formula	space group	case	theory	remark	result	expt.
ZrHf₄N₅	R3̄m	at 15 gigapascals	PBEsol	-	density of states within about 0.2 eV of the Fermi level 0.310 states/eV per atom	-
rhenium ditelluride	R3m	-	LDA (VWN)	-	density of states within about 0.2 eV of the Fermi level 0.833 states/eV per atom; mean Fermi velocity 2.467 10⁵ m/s	-
TiNbCN	R3m	-	r2SCAN	-	density of states within about 0.2 eV of the Fermi level 0.336 states/eV per atom; mean Fermi velocity 6.454 10⁵ m/s	-
face-centered cubic nickel	-	-	PBEsol	-	density of states within about 0.2 eV of the Fermi level 1.630 states/eV per atom; mean Fermi velocity 2.920 10⁵ m/s; spin polarisation near the Fermi level -79.17 %; shear modulus (Hill average) 109.9 GPa; Young's modulus (Hill average) 284.6 GPa; elastic constant C11 322.6 GPa	shear modulus 78 GPa (approximate value), Young's modulus 200 GPa (annealed), C11 247 GPa (fcc, 300 K)
platinum monogermanide	R3̄m	using the SnGe cell parameters	PBE	-	density of states within about 0.2 eV of the Fermi level 1.351 states/eV per atom; mean Fermi velocity 2.545 10⁵ m/s	-
FeIrBi₂O₆	P4mm	-	r2SCAN	-	density of states within about 0.2 eV of the Fermi level 0.289 states/eV per atom; spin polarisation near the Fermi level -74.86 %; largest spin moment on one atom 3.989 μB	-
BiNbSe2Te2	P-6m2	-	PBE+D3(BJ)	-	density of states within about 0.2 eV of the Fermi level 0.677 states/eV per atom	-
tantalum disulphide	-	two-dimensional structure, strained -2% along both in-plane axes	PBE	-	density of states within about 0.2 eV of the Fermi level 0.734 states/eV per atom; energy relative to the unstrained cell 13.76 meV/atom; mean in-plane stress, positive in tension -3.443 N/m	-
Sn₂Au₃Ag₃	R3̄m	using the Ag₃Cu₃Sn₂ cell parameters	PBE	-	density of states within about 0.2 eV of the Fermi level 0.218 states/eV per atom	-
MgLaLiAs₂	Pmmm	at 5 gigapascals	optB86b-vdW	doubtful	density of states within about 0.2 eV of the Fermi level 0.333 states/eV per atom	-
VWS₄	-	two-dimensional structure	WC	-	density of states within about 0.2 eV of the Fermi level 0.499 states/eV per atom	-
hexagonal molybdenum monophosphide	-	-1.6% [0001] uniaxial strain	PBEsol	-	density of states within about 0.2 eV of the Fermi level 0.395 states/eV per atom; mean Fermi velocity 6.209 10⁵ m/s; energy relative to the unstrained cell 4.877 meV/atom; uniaxial stress, positive in tension -6.758 GPa	-
VAlO₂Se₂	P6̄m2	at 6 gigapascals	LDA+U	-	density of states within about 0.2 eV of the Fermi level 0.364 states/eV per atom; largest spin moment on one atom 0.881 μB	-
Co2CS	Pmn21	-1.5% biaxial strain in the (010) plane	PBE	-	density of states within about 0.2 eV of the Fermi level 0.731 states/eV per atom; energy relative to the unstrained cell 5.348 meV/atom; mean in-plane stress, positive in tension -5.039 GPa	-
WSnSeTe₃	P3m1	-	PBEsol	-	density of states within about 0.2 eV of the Fermi level 0.380 states/eV per atom	-
ReVTi	Imma	-	PBEsol	-	density of states within about 0.2 eV of the Fermi level 0.498 states/eV per atom	-